Calculated properties

[r2SCAN+rVV10] tetragonal (P42/nmc) Hf0.5Zr0.5O2 with V on 12.5% of the cation sites and compensating vacancies on 3.12% of the cation sites, stress-free, one quasi-random Zr14Hf13V4O64 cell (remark: the tetragonal cell is distorted, and is tetragonal only on average): average QTAIM atomic charge of V = 2.32 e, average QTAIM atomic charge of Hf = 2.73 e, average QTAIM atomic charge of Zr = 2.69 e, average QTAIM atomic charge of O = -1.29 e
[TASK on r2SCAN geometries] cubic aluminum arsenide in #216, three-layer twin on (111), two interfaces together, periodic repeat of 59 Å (remark: not checked against measurements): computed Eg without the fault = 2.463 eV
[DFT-r2SCAN] self-trapped holes (a peroxide at charge +2) in amorphous InGaZnO4 (cooled at 270 K/ps), on atoms within a few Å of an O site at the top of the valence band, originally bonded to Zn at 1.84 Å, Ga at 1.89 Å, Zn at 1.92 Å, Fermi level at the conduction band minimum, against the perfect film (remark: a learned potential made the glass; not checked against measurements, and a related check on crystals missed; one site in one model; the holes would rather be in the valence band): defect formation energy, q = +2 = 2.87 eV
[ωB97M-V//ωB97X-D3(BJ)] gas-phase dissociative electron attachment e⁻ + MoCl5(NHtBu) → MoCl5 + NHtBu⁻ (remark: not checked against measurements; far from the other functionals; the neutral has a lower form): thermochemical threshold at 0 K = 0.45 eV
[DFT-r2SCAN] hexagonal osmium in #194, freestanding 3.09 nm thick membrane with (10-10) surface orientation, made, 26 atomic layers thick, both Os surface layers 0.79 Å above the subsurface layer as cut, current in the [0001] direction at 300 K (remark: not checked against measurements; magnetic here, unlike the bulk, perhaps spuriously; functionals differ widely on its moments): ballistic conductance normalised to width = 41.2 G₀/nm, conductance per unit cross-section in the ballistic limit = 1.03 ×10¹⁵ S/m², ballistic conductance per unit area relative to bulk = 0.719, σ/σ_bulk (same constant τ) = 0.549, G↑/(G↑ + G↓) in the ballistic limit (↑ = majority spin) = 51 %
[B3LYP-D4/C-PCM] first intermediate in the aqueous cleavage of the Si-N bond of Si(NH2)2F-NHSiH3 (a cluster model of silicon nitride) by F⁻, 3 further explicit waters, etchant at 1 mol/L, associative path; at this point: adduct: d(Si–N) for the bond to the leaving group = 1.745 Å, d(Si–O) of the new bond = 1.833 Å, angle of the new bond relative to the bond to the leaving group = 90 deg
[DFT-PBEsol] zinc and vanadium co-doped AlN, hexagonal BN-like polymorph with planarity enforced, 4.17% and 2.08% of cation sites respectively, zero stress, one Al45Zn2VN48 special quasirandom structure (SQS) (remark: not checked against measurements): a-axis lattice constant = 3.304 Å, lattice parameter c = 4.174 Å
[DFT-HSE06] rhombohedral yttrium oxyfluoride, C substitutional on F (remark: a further charge may be stable): most positive thermodynamically stable charge state = 5 e, lowest stable defect charge state = -3 e
[RPBE//rev-vdW-DF2] the reaction AlH2(Cp)* → AlH2* + (Cp)* on Al/Ni-terminated NiAl(110) (remark: this method puts whole depositions too far uphill): ΔE of reaction with adsorbates at infinite separation = 0.86 eV
[DFT-HSE06] Si vacancy near the interface of pseudomorphic Si0.75Ge0.25 on Si(001), 3.4 Å into the Si0.75Ge0.25 from interface 1, site bonded to 4 Si (remark: one site in one model): net spin moment, q = +2 = 0.00 μB, shortest Si-Si distance across the vacancy in charge state +2 = 3.54 Å
[DD-PBE0] interstitial H2 molecule in In2O3 (amorphous), εF at the CBM, chemical potential taken from H2 gas (remark: a learned potential made the glass; not checked against measurements): site-to-site scatter (one standard deviation) of formation energies beside voids, with H2 remaining whole in charge state 0 = 0.06 eV
[DFT-PBEsol] Zn0.67Mg0.33O (wurtzite), Sr content 4.17% of cation sites, zero stress, one Zn30Mg16Sr2O48 special quasirandom structure (SQS) (remark: not checked against measurements): longitudinal acoustic velocity along c (open circuit) = 6.48 km/s
[optB88-vdW//rev-vdW-DF2] the reaction NiCp2* → Ni(Cp)* + (Cp)* on Si-terminated NiSi2(111) (remark: the same calculation in rev-vdW-DF2 missed its lab check; DFT didn't follow the whole path): Ea from the adsorbed reactant = 0.55 eV, apparent activation energy relative to the gas-phase reactant = -0.70 eV
[HSE06 ΔSCF on r2SCAN+rVV10 geometries] α-cristobalite SiO2(101) with 4.9 single silanols per nm², Mo atom (in C12H31MoN4; bonded to 4 N, and to O of the surface) of the adsorbed product of the step O-H* + Mo(NtBu)2(NMe2)2 → O-Mo(NtBu)(NHtBu)(NMe2)2*, coverage 0.61 per nm² (remark: its lab check passed, but had no case like this; its calibration, in a metal, may not carry over; the product may have lower forms; functionals disagree widely; less sure for a transition metal in a compound): BE(Mo 3d5/2) relative to E_vac of the surface prior to adsorption (single-line experimental calibration) = 237.02 eV
[B2GP-PLYP-D3(BJ)//ωB97X-D3(BJ)] process e⁻ + TaF5(OH2) → TaF4(OH2)⁻ + F (DEA, gas phase, product anion as loosely associated fragments) (remark: not checked against measurements): thermochemical threshold at 0 K = 4.60 eV
[DFT-r2SCAN] rhombohedral lithium niobate in #161, LiNbO3-type crystal, [10-1-1] tensile test, cell otherwise free to relax: volume strain εV in tension at ε = 11.2% = 6.9 %, volume strain εV in tension at ε = 12.5% = 8.1 %